PBEsol run on Tl₂HSeBr [P2₁/m], biaxial ε_∥ = +2.4%, (001) plane finished: calculated E_gap = 1.36 eV
HSE06 run on FeCuS₂ [C2] finished: calculated E_gap = 0.00 eV [experiment: FeCuS2 (chalcopyrite, I-42d): band gap 0.53 eV (298 K)]
r2SCAN-L run on In4N3P [P3m1] finished: volume per atom = 18.0 Å³/atom
LDA run on CsTlCu2Br2Cl2 [C2] finished: volume per atom = 28.5 Å³/atom
PBEsol run on Mg₄Cd₂S₃Se₃ [P3m1] finished: E_form = -1.08 eV atom⁻¹
r2SCAN run on VZr₂C₃ [P4/mmm] finished: calculated E_gap = 0.00 eV
PBEsol run on Ga₂Ni₃Y [Cmmm] finished: DOS near E_F (about ±0.2 eV) = 0.762 states/eV per atom, shear modulus (VRH average) = 64.24 GPa, Hill-averaged Young's modulus = 167.7 GPa, isotropically averaged Drude plasma energy = 5.250 eV, direction-averaged ρλ = 8.662 10⁻¹⁶ Ω m², isotropic Poisson ratio (VRH) = 0.305
SevenNet-0 (machine-learned potential) run on Ni₃IrZr₂ [R-3m] finished: E_form = -0.53 eV atom⁻¹